Computed values

HSE06 on r2SCAN geometries gives an H atom (neighbours Zn at 1.84 Å (which has 3 O), In at 1.94 Å (5 O), Zn at 1.97 Å (3 O); nearest O at 2.73 and 2.74 Å) at an O vacancy holding two H (charge +2; as one H on metal and a hydroxyl; the missing O was bonded to 1 In and 3 Zn; nearest metals Zn at 1.9 Å, In at 1.9 Å, Zn at 2.0 Å, Zn at 3.1 Å and Zn at 3.2 Å) in low-density amorphous structure of InGaZnO4 at 4.75 grams per cubic centimetre (remark: such values missed their lab check, which had only other elements; a learned potential made the glass; the sign means little, as η is near 1) a quadrupole coupling C_Q of ²H of 0.039 MHz and a field-gradient asymmetry η of 0.99. LAK with a full core hole on r2SCAN geometries gives an O atom (neighbours In at 2.03 Å (which has 5 O), In at 2.09 Å (5 O), In at 2.19 Å (6 O); 2.68 Å from the defect) at an O vacancy (charge +2; the missing O was bonded to 3 In and 1 Ga; nearest metals Ga at 2.1 Å, In at 2.5 Å, In at 2.5 Å, In at 2.6 Å and Zn at 2.8 Å) in amorphous oxide with a metal composition of In:Ga:Zn = 4:1:1 (1 eV smearing, energy calibration from the experimental ZnO peak position) (remark: not checked against measurements; a learned potential made the glass) a peak cross-section of the O K-edge absorption (1st of 4 peaks) of 0.67 Mb, a peak cross-section of the O K-edge absorption (2nd of 4 peaks) of 0.63 Mb, a peak cross-section of the O K-edge absorption (3rd of 4 peaks) of 0.77 Mb and a peak cross-section of the O K-edge absorption (4th of 4 peaks) of 0.82 Mb. r2SCAN predicts that the intrinsic stacking fault on (111) in Ag (space group Fm-3m) (under 2% compressive biaxial strain in the plane) (remark: rough) has an expansion normal to the fault of 0.02 Å. r2SCAN predicts that an O atom (of a hydroxyl; neighbours Zn at 1.93 Å (which has 4 O), Zn at 2.01 Å (4 O); H at 0.970 Å; 0.97 Å from the defect) at interstitial H (charge +1; as a hydroxyl; nearest metals Zn at 2.5 Å, Zn at 2.7 Å, Zn at 2.8 Å, Ga at 2.8 Å and Ga at 3.1 Å) in amorphous gallium zinc oxide with an atomic Ga:Zn ratio of 1:2 (remark: such values missed their lab check; a learned potential made the glass; includes a lasting rearrangement of the glass; the sign means little, as η is near 1) has a quadrupole coupling C_Q of ¹⁷O of -6.62 MHz and a field-gradient asymmetry η of 1.